We ran rVV10 on ScGe₂SbSe₅ in P3m1, no. 156 and found that its volume is 25.1 A^3/atom.

When Na2MnN2 in P-3m1 is calculated with GGA-PBEsol, the total magnetic moment per atom is 0.48 μ_B/atom.

When HfTiO4 in Pmmm is calculated with r²SCAN, the hole effective mass (harmonic mean over directions) is 2.134 m0.

We ran GGA-PBE on MgAg₂In in Fm3̄m, no. 225 and found that its volume is 19.4 A^3/atom.

When FePb₂TaO₆ in Fm3̄m, no. 225 is calculated with GGA-PBE (remark: not the ground state), the lattice parameter along the a axis is 8.077 angstrom, the theoretical density is 9.418 g/cm3, the mean nearest-neighbour (NN) spacing is 2.176 angstrom, the minimum first-shell distance around O is 2.001 angstrom and the maximum first-shell bond length around oxygen is 2.037 angstrom.

When Ge3Si2 in R-3m (+1.2% biaxial strain in the (0001) plane) is calculated with Tersoff (force field), the elastic strain energy is 3.729 meV per atom and the average of the two in-plane principal stresses (tension taken as positive) is 2.276 GPa.

We ran rev-vdW-DF2 on Sc₂Ge₂Te₅ in P3̄m1, no. 164 (-1.2% uniaxial strain along [0001]) and found that its lattice parameter along the a axis is 4.179 angstrom, its lattice constant c is 16.86 angstrom, its theoretical density is 5.687 g/cm3, its mean nearest-neighbour (NN) spacing is 2.913 angstrom, its minimum first-shell distance around Ge is 2.959 angstrom and its maximum first-shell bond length around germanium is 2.989 angstrom.

When Li3Cd in Fm-3m (+1.5% uniaxial strain along [111]) is calculated with SCAN, the elastic strain energy is 0.498 meV per atom and the uniaxial stress σ (positive in tension) is 0.639 GPa.

We ran GGA-PBEsol on NiCuAl2 in P2/m (-0.5% biaxial strain in the (001) plane) and found that its near-Fermi-level density of states (DOS, window half-width ≈ 0.2 eV) is 0.356 states/eV per atom, its average Fermi velocity is 6.791 10⁵ m/s, its elastic strain energy is 0.634 meV per atom and its average of the two in-plane principal stresses (tension taken as positive) is -1.554 GPa.

We ran PBE+D3(BJ) on SbGaSe2Te in Cm (+2% biaxial strain in the (100) plane, other dimensions held) and found that its mean nearest-neighbour (NN) spacing is 2.731 angstrom, its minimum first-shell distance around Sb is 2.768 angstrom and its maximum first-shell bond length around antimony is 3.112 angstrom.

We ran PET-OMat-S (machine-learned potential) on Fe₂Co₃Pd₃ in P4̄m2, no. 115 and found that its G_Hill is 57.73 GPa, its VRH-averaged elastic modulus E is 151.0 GPa, its elastic constant C11 is 158.1 GPa, its elastic constant C12 is 121.9 GPa, its elastic constant C13 is 107.0 GPa and its elastic constant C33 is 191.2 GPa.

We ran rev-vdW-DF2 on LuZn3PAs2 in P-6m2 (-0.5% uniaxial strain along [0001]) and found that its hole effective mass (harmonic mean over directions) is 0.109 m0, its elastic strain energy is 0.281 meV per atom and its uniaxial stress σ (positive in tension) is -0.716 GPa.

When Li₃PS₄ (lithium orthothiophosphate) in I4̄2m, no. 121 (at 5 GPa) is calculated with HSE06@PBE, the calculated direct band gap is 3.946 eV.

We ran GGA-PBEsol on Bi2O3 in P-421c and found that its lattice parameter along the a axis is 7.770 angstrom, its lattice constant c is 5.550 angstrom, its theoretical density is 9.237 g/cm3 and its mean nearest-neighbour (NN) spacing is 2.136 angstrom. Experiment gives it a = 7.741, c = 5.634 Å (β, metastable phase) and a density of 9.14 g/cm³ (β, tetragonal).

When hcp yttrium in P6₃/mmc, no. 194 (+1.5% uniaxial strain along [11-20], other dimensions held) is calculated with GGA-PBEsol (remark: without LO-TO splitting), the ω_max(Γ) is 152 cm-1.

We ran SevenNet-l3i5 (machine-learned potential) on ScGaO₃ in R32, no. 155 and found that its ΔH_f is -2.63 eV per atom.